First-principles data

Q: What does PBE0 give for the C_O–Cu_i pair in monoclinic hafnium(IV) oxide [#14] (remark: a level of C_O–Cu_i may be missing)?
A: The E_bind for C_O (q = -1) + Cu_i (q = +1) -> (C_O–Cu_i) (q = 0) (positive if bound) is 1.72 eV and the E_bind for C_O (q = -2) + Cu_i (q = +1) -> (C_O–Cu_i) (q = -1) (positive if bound) is 1.81 eV.